Calculated properties

## SiCl adsorbed on Si-terminated Mo5Si3(110)
rev-vdW-DF2 results
net Bader charge of the adsorbate: -0.09 e
adsorption-induced work function change at a coverage of one adsorbate per 1.01 nm²: 0.02 eV
highest harmonic vibrational frequency of the adsorbate: 580 cm-1

## the reaction MoO(OH)Cl2* + H* → MoOCl2* + H2O* on Si-terminated Mo3Si(110)
harmonic transition-state theory on rev-vdW-DF2 results
remark: this method missed its lab check on barriers; a lower path, on which other bonds change too, may exist; only an estimate, as no saddle converged
log₁₀(k1/s⁻¹), forward step, per site with θ = 1 for each adsorbed reactant, T = 200 °C: -3.9
log₁₀(k1/s⁻¹), forward step, per site with θ = 1 for each adsorbed reactant, T = 300 °C: -0.7
log₁₀(k1/s⁻¹), forward step, per site with θ = 1 for each adsorbed reactant, T = 400 °C: 1.4
log10 of the reverse rate constant in s⁻¹ at 300 °C, per site at unit coverages: 1.3

## the gas-phase ion-pair formation e⁻ + P(NH2)2 → P(NH2)⁺ + NH2⁻ + e⁻
r²SCAN-D4//ωB97X-D3(BJ) results
remark: not checked against measurements
0 K thermochemical threshold energy: 10.22 eV

## decomposition of adsorbed SiH2I2 to adsorbed SiHI2 and adsorbed H on silicon-terminated tetragonal MoSi2(112) with 16.9 extra silicon atoms preadsorbed per square nanometer, slab area 1.24 × 10⁻¹⁴ cm² per cell
harmonic transition-state theory on r²SCAN+rVV10//rev-vdW-DF2 results
remark: the same calculation in rev-vdW-DF2 missed its lab check on clean surfaces' barriers; the surface itself rearranges; the layer rearranges into a lower form than its reference; the layer has a lower arrangement that the search missed; counts from the reactant's rearranged layer; a lower path, on which other bonds change too, may exist
base-10 logarithm of the forward reaction rate constant in s⁻¹ at 200 °C: 9.5
base-10 logarithm of the forward reaction rate constant in s⁻¹ at 300 °C: 10.0
base-10 logarithm of the forward reaction rate constant in s⁻¹ at 400 °C: 10.4
log10 of the reverse rate constant in s⁻¹ at 300 °C, per site at unit coverages: -3.8

## α-cristobalite SiO2(101) with 4.9 single silanols per nm², reaction O-GaMe2* → O-Ga(CH2)* + CH4 (hydrogen transfer between ligands; following O-H* + GaMe3 → O-GaMe2* + CH4; the grafted Ga is bonded to one O and one OH of the surface), 1.63 nm² cell
ωB97M-V//r²SCAN+rVV10 with a CCSD(T) cluster correction results
remark: not checked against measurements; a lower path may exist; other bonds change too
energy barrier of the reverse surface reaction, from adsorbed products: 4.46 eV

## beta-Ga2O3 [C2/m], interstitial N
DD-RSH-CAM results
remark: a lower state may be missing; a further charge may be stable; this method missed its lab check
max. stable charge state q: 3 e

## BaIrIn2 [Cmcm], r2SCAN structure, axes a < c < b
PBEsol + Boltzmann transport with a constant mean free path results
remark: the same calculation in r2SCAN missed its lab check; a component's sign depends on the scattering that is assumed; so anisotropic that a polycrystal's value can lie far from the mean
normal Hall coefficient at 295 K (low field along a, negative for n-type conduction): -1.03 ×10⁻¹⁰ m³/C
ordinary Hall coefficient for B ∥ b and ωcτ ≪ 1 at 295 K (RH < 0 for electrons): 1.79 ×10⁻¹⁰ m³/C
low-field ordinary Hall coefficient RH at 295 K for B ∥ c: 2.98 ×10⁻¹⁰ m³/C
ordinary RH at 295 K (low-field limit, directional average, negative if electron-like): 1.25 ×10⁻¹⁰ m³/C

## Ru3Al2B2 [Cmmm], r²SCAN geometry, c < a < b setting
DFT-HSE06 results
specific Sharvin conductance, (111) plane: 0.529 ×10¹⁵ S/m²